Calculated properties

Formula; Space group; System; Theory; Remark; Conduction band minimum below the vacuum level [eV]; observed
Ba₂LaAlSe₅; Cmc2₁; (010)-oriented surface, terminated by LaSe over Se, from the bulk band edges; HSE; -; 3.1; -
Na₂Mg(CO₃)₂; R3̄; (011̄5)-oriented surface, terminated by O over O and O, from the bulk band edges; r²SCAN; -; 1.1; -
AgBF₄; Pnma; (100)-oriented surface, terminated by F over Ag, from the bulk band edges; r²SCAN; -; 3.5; -
SrNi₄O₈; R3̄m; (011̄5)-oriented surface, terminated by 2 O over 2 Ni, from the bulk band edges; r²SCAN+U; -; 6.1; -
Sr₂CaBN₃; P4/mmm; (101)-oriented surface, terminated by half a plane of Ca over Sr, from the bulk band edges; r²SCAN; -; 1.1; -
C₁₂H₆Li₂O₄; P2₁/c; (102)-oriented surface, terminated by 2 H over O, from the bulk band edges; HSE; -; 3.0; -
orthorhombic Bi₂S₃; -; (101)-oriented surface, terminated by S over S, from the bulk band edges; r²SCAN+rVV10; -; 4.7; -
Bi12SiO20; I23; (310) surface, ending in Bi (out of Bi2O3) over half a plane of O, 3 O, half a plane of O, O, BiO3 (out of Bi2O3) and Bi2O, from the bulk band edges; HSE; -; 2.1; -
KNOF2; Pnma; (001) surface, ending in O over K, from the bulk band edges; r²SCAN; -; 3.0; -
Sr₂V₃O₈; C2/m; (100)-oriented surface, terminated by Sr over 4 O, from the bulk band edges; r²SCAN+U; The ionisation energy lies outside the usual range, so it may be wrong; 0.5; -
C₁₂H₁₂Br₃N₂Sb; P1̄; (001)-oriented surface, terminated by Br over HBr, from the bulk band edges; r²SCAN+rVV10; -; 3.1; -
C₂₀H₂₆O₁₆Zn₂; P1̄; (001)-oriented surface, terminated by 2 H over O, from the bulk band edges; HSE; -; 2.8; -
Ge₃F₈; P2₁/c; (102̄)-oriented surface, terminated by GeF over F, from the bulk band edges; r²SCAN+rVV10; -; 2.6; -
TeO2; P-1; (-111) surface, ending in O over O and TeO2, from the bulk band edges; r²SCAN+rVV10; -; 3.0; -
MgSiO₃ perovskite; -; (010)-oriented surface, terminated by MgO over O, from the bulk band edges; r²SCAN; -; -1.2; -
Cs₂TlBr₅; Pnma; (100)-oriented surface, terminated by half a plane of Cs over Cs, 3 Br, 3 Br, half a plane of Cs and Tl, from the bulk band edges; r²SCAN+rVV10; -; 3.4; -
Mg₃ZnO₄; Pmmm; (010)-oriented surface, terminated by Mg₂O₂ over MgZnO₂, from the bulk band edges; r²SCAN; -; 1.0; -
baddeleyite-type ScOF; -; (100)-oriented surface, terminated by F over Sc, from the bulk band edges; HSE; -; 2.2; -
SiO₂; P6₃22; (101̄0)-oriented surface, terminated by half a plane of O over Si₂O, from the bulk band edges; r²SCAN; -; 2.3; SiO2 (amorphous): electron affinity = 0.9 eV (300 K, approximate)
K₂Ir(NH₃)Cl₅; Pnma; (100)-oriented surface, terminated by H over NH₂ (out of NH₂Cl), Cl (out of NH₂Cl) and IrCl₂, from the bulk band edges; r²SCAN; -; 2.3; -
HgCd3Te4; P-4m2; (114) surface, ending in HgCd3Te4 over HgCd3Te4, from the bulk band edges; HSE; -; 4.5; -
SrZr₄(AsO₄)₆; R3̄; (101̄4)-oriented surface, terminated by O over Zr₂O₂, from the bulk band edges; HSE; -; 2.3; -
PbNiF6; R-3; (0001) surface, ending in half a plane of Ni over 3 F, from the bulk band edges; r²SCAN+U; -; 7.3; -
LaPO4; P21/c; (001) surface, ending in half a plane of O over La, from the bulk band edges; r²SCAN; -; 2.3; -
Hf₇ZrO₁₆; I4̄m2; (101)-oriented surface, terminated by 2 O over 2 O and 4 Hf, from the bulk band edges; r²SCAN; -; 2.5; -
Al₂SnTe; I4̄2d; (101)-oriented surface, terminated by half a plane of Al over Te, from the bulk band edges; HSE; -; 3.3; -
Cs₂SnI₆; Fm3̄m; (331)-oriented surface, terminated by 2 I (out of CsI₃) over CsI (out of CsI₃) and Sn, from the bulk band edges; HSE; -; 5.7; -
CuGa₂AsSe₂; I4̄m2; (001)-oriented surface, terminated by half a plane of Cu over Se, from the bulk band edges; r²SCAN; -; 4.5; -
Ba2Cd(BO3)2; C2/m; (001) surface, ending in Ba over 2 O, from the bulk band edges; r²SCAN; -; 0.3; -
Ba2InTaO6; Fm-3m; (100) surface, ending in O over 2 Ba, from the bulk band edges; r²SCAN; -; -0.6; -
orthorhombic LiTiO(PO₄); -; (100)-oriented surface, terminated by O over O, Ti, O₂P and O, from the bulk band edges; r²SCAN; -; 7.0; -
Cu2ZnSiTe2Se2; C2; (100) surface, ending in half a plane of Cu over Te, from the bulk band edges; HSE; -; 3.6; -